compound; symmetry; case; theory; remark; result
As solute at the Σ9(114)[1-10] STGB in bcc Mo; -; solute on the Mo site 2.1 Å away from the interface plane, boundary area of 0.84 nm² per solute atom; r2SCAN; this method missed its lab check; solute segregation energy, referenced to a substitutional site in bulk Mo (negative values favour segregation) -0.72 eV
reaction Al(C2H5)(Cp)* → Al(C2H5)* + (Cp)* on Al-terminated NiAl(100); -; -; r2SCAN+rVV10//rev-vdW-DF2; "the same calculation in rev-vdW-DF2 missed its lab check; an adsorbate's ring lies on the surface, and has nearly left its metal"; Ea from the adsorbed reactant 0.37 eV
alpha-Al₂O₃; -; As-for-Al substitution (As_Al), μ_tot(q = +1) = 1 μB, μ_tot(q = 0) = 0 μB; HISS; one charge is never the lowest (negative U); "mass-weighted lattice relaxation ΔQ between the +1 and 0 charge states 1.50 amu^½ Å; largest atomic displacement between the +1 and 0 charge states 0.15 Å"
GaSe monolayer, free-standing, with one top-side Se point vacancy and one V atom; -; -; rev-vdW-DF2 on r2SCAN+rVV10 geometries; the same calculation in r2SCAN+rVV10 missed its lab check; "adsorption energy at the most stable site, relative to the isolated atom (positive = bound) 4.71 eV; relative energy of the permeation transition state (reference: isolated atom) -2.16 eV; energy relative to an adatom on the pristine sheet at its deepest site -3.35 eV; energy difference between the penetration transition state and an adatom on the pristine sheet, positive if the transition state is higher -0.80 eV"
2D Si₂STe (SnS prototype), top Si+S, bottom Si+Te; -; fixed-cell uniform switching path, s the path length in the coordinates of every atom; r2SCAN+rVV10; not checked against measurements; "polar cation displacement in the armchair direction at s = 0.34 Å 0.42 Å; polar cation displacement in the armchair direction at s = 0.7 Å 0.17 Å; polar cation displacement in the armchair direction at s = 1.15 Å 0.14 Å; polar cation displacement in the armchair direction at s = 1.57 Å 0.10 Å; polar cation displacement in the armchair direction at s = 2.01 Å 0.07 Å; polar cation displacement in the armchair direction at s = 2.35 Å 0.09 Å"
C; Fd-3m; B on C's site next to Sn on C's site, charge 0, spin 1/2, about C3v symmetry, nucleus: Sn with 6 C at 1.89 to 2.56 Å and 1 B at 1.94 Å, part of the defect, 1.94 Å from the atom with the most spin; r2SCAN on HSE06 geometries; the isotropic part lacks core polarization; "a_iso(¹¹⁹Sn) -1258 MHz; anisotropic part (A∥ − a)/2 of the ¹¹⁹Sn hyperfine interaction -417 MHz"
Ga-Zn-O in the amorphous phase (Ga:Zn at. ratio 1:2); -; "O atom (bonded to 2 Ga and 1 Zn; 3.84 Å from the defect) at interstitial H (charge -1; as H on metal; nearest metals Zn at 1.6 Å, Zn at 2.0 Å, Zn at 2.4 Å, Ga at 2.5 Å and Ga at 2.9 Å)"; r2SCAN; "not checked against measurements; a learned potential made the glass; usually not the lowest form at this charge; includes a lasting rearrangement of the glass; without the cell's charged background, about 0.2 eV higher per unit of positive charge; with the core hole its sign may differ"; "initial-state contribution to the O 1s binding energy shift from the average over O atoms in the defect-free film -0.09 eV; initial-state chemical shift of the O 1s XPS binding energy from the same atom's defect-free value -0.03 eV"
amorphous multicomponent oxide with In, Ga and Zn cations in a mole ratio of 10:1:1; -; "O atom (bonded to 3 In; to 4 In without the defect; 1.73 Å from the defect) at an O vacancy (charge 0; the missing O was bonded to 3 In; nearest metals In at 2.1 Å, In at 2.2 Å, In at 2.8 Å, In at 3.6 Å and In at 3.6 Å)"; r2SCAN; "such values missed their lab check; a learned potential made the glass; it may ionize in a larger cell; includes a lasting rearrangement of the glass"; "¹⁷O quadrupole coupling constant (C_Q) 4.83 MHz; asymmetry parameter of the nuclear quadrupole interaction 0.17"